Calculated properties

| compound | space group | system | method | remark | result |
|---|---|---|---|---|---|
| La2YSb2 | P4/mbm | - | HSE06 hybrid DFT | - | density of states within about 0.4 eV of the Fermi level 0.701 states/eV per atom |
| ScTaAl4 | F-43m, No. 216 | La-on-Sc substitution (La_{Sc}), 1 in 4 | r²SCAN+rVV10+SOC | - | substitution energy 1.45 eV |
| PbSbO2I | P21/m | - | HSE06 hybrid DFT | doubtful | electron effective mass 0.71 electron masses |
| Pt2AuSn4 | - | thin (0001)-oriented layer, about 9 Å thick (on the ordered crystal's own axes), with Ge for the outermost Sn | HSE06 hybrid DFT | doubtful | density of states within about 0.2 eV of the Fermi level 0.475 states/eV per atom |
| YbAl2Ge2 | P-3m1 | (0001) surface, 6.7 Å film | r2SCAN meta-GGA | - | work function 4.12 eV |
| Ca3Ni4In4 | I-43m, No. 217 | (0 0 1) face, 3.8 Å film | HSE06 hybrid DFT | - | calculated band gap 0.00 eV |
| Ca2PdZn4Si3 | P-4m2, No. 115 | - | r2SCAN meta-GGA | - | lattice constant a 4.076 Å; lattice constant c 10.67 Å |
| Ba3AlN3 | P63/m, No. 176 | - | r2SCAN meta-GGA | - | volume 23.2 Å³ per atom |